orthorhombic Cd2HgTe3 in No. 31, (100) surface plane, film 9.2 angstroms in thickness / HISS / electron affinity χ: 3.8 eV